Within r²SCAN ΔSCF on HSE06 geometries, a Si atom (bonded to 4 Si at 2.34 to 2.36 Å; 3.8 Å from the defect's centre; 6.5 Å into the Si from the other interface) at a Si vacancy (charge -1; spin moment 1 μB; 8.6 Å into the Si from the interface) in a stack of SiO2 on Si(110) (remark: atoms' shifts narrowly missed their lab check; one small model of the interface; the mean of any spin-split line; the frozen core made Si's shifts 12% too large in test molecules) is found to have a core-level Si 2p binding-energy shift (relative to the same atom without the defect) of -0.44 eV.

Within r²SCAN on r²SCAN+rVV10 geometries, a free-standing (110) film of 6 cation layers cut from rutile (P42/mnm) TiO2 (2×1 cell, bare, doped with 1 Si for Ti per 38 Å² cell, dopants in the outermost cation layer) (remark: not checked against measurements) is found to have a solution energy (taking up α-cristobalite and giving off rutile TiO2) of 1.077 eV per Si and a change on doping in the vacuum-level step (face near the dopants minus far face) of 0.10 eV.

A Pt_Mg center in MgO (net spin 0 μB at charge +2 and 1 μB at charge +1) was studied in DD-r²SCAN (remark: such values missed their lab check), where its vertical emission energy if radiative (electron capture at charge +2) equals 3.07 eV, its vertical photoionization energy (electron release from charge +1) equals 6.86 eV, its vertical emission energy if radiative (hole capture at charge +1) equals 1.76 eV and its vertical photoionization energy (hole release from charge +2) equals 5.55 eV.

The reaction Ge-Ge + H2S → Ge-SH + H-Ge of one molecule with one Ge-Ge bond in amorphous-phase GeSe (at one 2.6 Å bond picked as typical, with the attacked Ge bonded to 3 Se and 1 Ge, and the leaving Ge to 2 Se and 1 Ge at angles of 94° and 103° to the bond) was studied in rev-vdW-DF2 on r²SCAN+rVV10 geometries (remark: barely checked against measurements; a learned potential made the glass; probably about 0.2 eV too low, to judge by coupled cluster on molecules; the attacked bond doesn't fully break), where its transition-state energy (relative to the free gas and the empty glass) equals 1.78 eV.

A surface O atom (bonded to 2 Hf, and to Si of the adsorbate; 0.2 Å below the adsorbate-free surface's top heavy atom; one of 2 alike) beside intact adsorbed SiCl4 on clean (001)-oriented monoclinic HfO₂ surface (coverage 0.95 per nm²) was studied in HSE06 ΔSCF on r²SCAN+rVV10 geometries (remark: its lab check passed, but had no case like this; the surface is metastable, as it has a lower form; at best metastable, as a reacted form is lower), where its core-level O 1s binding energy (from the vacuum level of the adsorbate-free surface, calibrated to one measured line) equals 535.75 eV and its core-level O 1s binding-energy shift (relative to the substrate's own line) equals -0.29 eV.

Within LDA, a bilayer of PtSSe (S-Pt-Se from the bottom) on PtSSe (Se-Pt-S from the bottom) sliding from AcB CaB to AcB AbC stacking (sites lettered from the bottom, anions in capitals) (remark: the same calculation in r2SCAN+rVV10 missed its lab check) is found to have a width of a shear domain wall (Frenkel-Kontorova model) of 2.56 nm.

a single Nb_Si substitution 5.4 Å below the Si-terminated (021) surface of C49-TiSi₂ (axes a < c < b) was studied in rev-vdW-DF2 (remark: the real surface would probably be partly covered by its own adatoms), where its height of Nb above the clean surface's top atoms equals -5.68 Å, its displacement of Nb from the lattice site equals 0.64 Å, its distance from Nb to the nearest Si equals 2.65 Å, its distance from Nb to the nearest Ti equals 2.66 Å, its Bader charge of Nb equals 0.34 e and its largest displacement of a host atom equals 0.31 Å.

The reaction N-SiF3* + NH3 → N-SiF2(NH2)* + HF (co-reactant's ligand exchange; following N-H* + SiF4 → N-SiF3* + HF; the grafted Si is bonded to one NH of the surface) on (0001) surface of β-Si₃N₄ covered with NH₂ (6.0 nm⁻²) and NH (6.0 nm⁻²) (1.50 nm² cell) was studied in transition-state theory on r²SCAN+rVV10 (remark: this method missed its lab check on barriers; the products lie above the transition state), where its log10 of the rate constant of crossing the barrier in s⁻¹ (from the adsorbed state, 300 °C) equals 6.5 and its log10 of the rate constant of crossing the barrier in s⁻¹ (from the adsorbed state, 400 °C) equals 7.5.